{"formula": "rutile GeO2(110)", "sg": "P4_2/mnm", "case": "6.3 Å thick film", "xc": "PBEsol", "EA [eV]": 6.37}